First-principles data

DFT (PBEsol) run on monoclinic (P21/c) ZrO2 with Fe on 18.8% of the cation sites and compensating vacancies on 4.69% of the O sites, stress-free, one quasi-random Zr26Fe6O61 cell (remark: not checked against measurements; an electronic state is unsure) finished: pseudocubic short-axis length = 5.121 Å, intermediate-length cell edge in the pseudocubic setting = 5.146 Å, longest pseudocubic lattice parameter = 5.288 Å